Computed values

At the r2SCAN+rVV10 level, interstitial O in Al2SbAs (P-4m2) (an ordered alloy) shows an oxygen Bader net charge at a total defect charge of +1 of -1.62 e, an oxygen Bader net charge at a total defect charge of 0 of -1.78 e, an oxygen Bader net charge at a total defect charge of -1 of -1.78 e and an oxygen Bader net charge at a total defect charge of -2 of -1.80 e.